Computed values

r2SCAN+rVV10 run on bare GaN(112̄0), reaction Mg(C5H5)2(g) → MgC5H5* + C5H5* (dissociative adsorption; MgC5H5 goes to the Ga atom and C5H5 to the N atom) at two bonded surface atoms (bare Ga and bare N), in-plane supercell area 1.14 nm² (remark: not checked against measurements; one fragment hasn't reached its own site) finished: reaction energy from separated reactants to product = -1.30 eV
rev-vdW-DF2 run on the reaction CF2O* → CF2* + O* on Co(0001) (remark: not checked against measurements) finished: energy change of the surface reaction, each species adsorbed on its own = -0.31 eV
HSE06-D3(BJ)//r2SCAN+rVV10 with a CCSD(T) cluster correction run on Si(100)-(2×1) slab fully F-capped at the dimers, one F per dimer atom, etch step (*Si)GeF3 + F(g) → *Si• + GeF4(g) (F• breaking the last Ge-Si back bond, from the Ge side; once the site has reacted with 2 F2; Ge in place of the reacting Si atom), 1.18 nm² slab cell (remark: not checked against measurements; its electronic state is in doubt) finished: reaction energy before product desorption, relative to the separated reactants = -3.33 eV, E_des of the gaseous product = 0.44 eV
optB88-vdW//rev-vdW-DF2 run on dissociation of adsorbed Hf(NH₂)Cl into adsorbed Hf(NH)Cl and H on the Hf/N-terminated HfN(100) surface (remark: this method puts whole depositions too far uphill; the program warned about an electronic state) finished: energy change of the surface reaction, each species adsorbed on its own = -0.44 eV
optB88-vdW//rev-vdW-DF2 run on the reaction Ti(N(CH3)2)(NH2)(Cp)* → Ti(N(CH3)2)Cp(NH)* + H* on N/Ti-terminated TiN(100) (remark: this method puts whole depositions too far uphill) finished: energy change of the surface reaction, each species adsorbed on its own = 0.24 eV
rev-vdW-DF2 run on reaction ZrBr4* → ZrBr3* + Br* on Si-terminated ZrSi2(021) (axes c < a < b) (remark: this method puts whole depositions too far uphill) finished: energy change of the surface reaction, each species adsorbed on its own = -0.87 eV
rev-vdW-DF2 run on elementary step CH₃C(CH₂)O* + O* → CH₃C(CH)O* + OH* on Ru(0001) (remark: not checked against measurements) finished: energy change of the surface reaction, each species adsorbed on its own = 0.38 eV
optB88-vdW//rev-vdW-DF2 run on the reaction NH3* + F* → NH2* + HF* on Mo(110) precovered with 10.7 F per nm², 1.12 nm² cell (remark: not checked against measurements; the layer rearranges into a higher form than its reference, and a lower one may exist; an adsorbed state may be short-lived; the layer has a lower arrangement that the search missed) finished: energy change of the surface reaction, each species adsorbed on its own = 0.76 eV
optB88-vdW//rev-vdW-DF2 run on elementary step O₂* → 2O* on the Pt(111) surface (remark: not checked against measurements) finished: energy change of the surface reaction, each species adsorbed on its own = -1.83 eV
r2SCAN+rVV10//rev-vdW-DF2 run on surface reaction Ta(NH₃)Br(a) → Ta(NH₂)Br(a) + H(a) on the N termination of ε-TaN(101̄1) (remark: this method puts whole depositions too far uphill) finished: energy change of the surface reaction, each species adsorbed on its own = -1.63 eV
r2SCAN+rVV10 run on Si₀.₅Ge₀.₅(100) (2×1) reconstruction with one H on each atom of the dimers, etch step Cl2(g) → Cl (on a further Si) + Cl (on a further Si), with the surface's Ge-Si and Ge-Si parted (the first reaction of Cl2 near the Ge-Ge back bond of (*Ge)2(*SiH)GeH), 1.22 nm² slab cell (remark: not checked against measurements; one random arrangement of the alloy; the path was followed in a higher electronic state) finished: reaction energy relative to the separated reactants = -1.36 eV
rev-vdW-DF2 run on COOH* → CO* + OH* on the Mo/N-terminated β-Mo₂N(001) surface (remark: not checked against measurements) finished: energy change of the surface reaction, each species adsorbed on its own = -0.67 eV